Simulation summary

r2SCAN meta-GGA run on Nd3 O14 Pb1 Sn3 Ta1 (P3_121) finished: incompressibility = 170 GPa
r2SCAN meta-GGA run on Al1 Mg1 O4 Rh1 (Imma) finished: incompressibility = 208 GPa